Computed values

DFT (PBEsol) gives As4GaSb3 (P3m1, trigonal) (at 1 GPa) a volumetric strain of -3.256 %. r2SCAN meta-GGA gives ordered In0.5Ga0.5P0.5As0.5 (Pm, monoclinic) (+3% biaxial strain in the (100) plane) a mean atomic volume of 25.3 A^3/atom. vdW-DF-cx predicts that GeSc4Te7 (P-3m1) (+1.6% biaxial strain in the (0001) plane) has an electron band mass of 0.70 m0. DFT (PBEsol) predicts that Fe3NiO4 (Pmmm, orthorhombic) (+2% biaxial strain in the (001) plane) has a maximum site-projected spin moment of 3.644 μB and an avg. in-plane stress (+ = tension) of 4.642 GPa. r2SCAN meta-GGA gives Ba2O6SnTi (Pmm2, orthorhombic) (+1.6% uniaxial strain along [001]) (remark: doubtful) a m_h* (harmonic average over directions) of 1.180 m0. DFT (PBEsol) gives Al2InN6Y3 (Cm, monoclinic) a mean atomic volume of 14.3 A^3/atom. SCAN gives Mn2Ag4GaSn (R-3m) (remark: doubtful: it includes the strain energy of another functional's geometry) an enthalpy of formation of 0.05 eV/atom. PBE0@PBE gives antifluorite K2O (+1.6% uniaxial strain along [111]) a theoretical smallest valence-to-conduction band gap at the same k-point of 4.537 eV. DFT (PBEsol) predicts that IrPtW6 (P4/mmm, tetragonal) has a crystal density of 20.18 g cm⁻³, an avg. NN distance r_NN of 2.782 Å, an a of 3.943 Å, a c-axis length of 7.885 Å and an avg. NN distance at the Ir site (12 neighbors) of 2.783 Å. DFT (PBEsol) predicts that GeNiPdSi (P4mm, tetragonal) has an enthalpy of formation of -0.41 eV/atom. LDA (VWN) gives AlFe2W (I4/mmm, tetragonal) a theoretical E_gap of 0.00 eV. DFT (PBE) predicts that HfLaNaO6Ti (F-43m, cubic) has a theoretical smallest valence-to-conduction band gap at the same k-point of 2.435 eV. DFT (PBEsol) gives ordered In0.5Al1.5O3 (R-3, rhombohedral) a C33 of 300.5 GPa and a C44 of 61.02 GPa. GFN1-xTB (tight binding) gives ordered GaAs0.75P0.25 (P-43m, cubic) a mean atomic volume of 23.6 A^3/atom. revPBE gives Ni3Pd2RuSi3 (Amm2, orthorhombic) (remark: without LO-TO splitting) a highest-frequency Γ mode without LO–TO splitting of 387 cm⁻¹. PET-OMat-S (machine-learned potential) predicts that Ag6SiZn (Pmm2, orthorhombic) has a B_0 of 86 GPa.